Calculated properties

## C14H12BrNO4 [C2, monoclinic]
r²SCAN+rVV10 results
mean Bader charge (C): 0.25 e
mean Bader charge (H): 0.24 e
mean Bader charge (O): -1.26 e
mean Bader charge (N): -1.21 e
mean Bader charge (Br): -0.12 e

## AlB2-type YB2 [P6/mmm, hexagonal]
r²SCAN results
mean Bader charge (Y): 1.64 e
mean Bader charge (B): -0.82 e

## ThCr2Si2-type ScCo2Si2
r²SCAN results
mean Bader charge (Sc): 1.64 e
mean Bader charge (Co): -0.73 e
mean Bader charge (Si): -0.09 e

## Ca2Ni4InSb3 [P-4m2, tetragonal]
r²SCAN results
mean Bader charge (Ca): 1.41 e
mean Bader charge (Ni): -0.43 e
mean Bader charge (In): 0.17 e
mean Bader charge (Sb): -0.42 e

## Y6GeBi2Te3 [C2/m, monoclinic]
r²SCAN+rVV10 results
mean Bader charge (Y): 1.70 e
mean Bader charge (Ge): -2.23 e
mean Bader charge (Bi): -1.76 e
mean Bader charge (Te): -1.48 e

## La3Te4Br [Pnma, orthorhombic]
r²SCAN+rVV10 results
mean Bader charge (La): 1.76 e
mean Bader charge (Te): -1.13 e
mean Bader charge (Br): -0.73 e

## Sr2Ag4Sn3Ge [P-4m2]
r²SCAN results
mean Bader charge (Sr): 1.43 e
mean Bader charge (Ag): -0.51 e
mean Bader charge (Sn): -0.16 e
mean Bader charge (Ge): -0.31 e

## YAuZnIn [F-43m, cubic]
r²SCAN results
mean Bader charge (Y): 1.65 e
mean Bader charge (Au): -1.35 e
mean Bader charge (Zn): -0.41 e
mean Bader charge (In): 0.11 e